Within r²SCAN, Mg4Cd3Hg3S2Se8 [Pm] is found to have a calculated E_gap of 0.88 eV.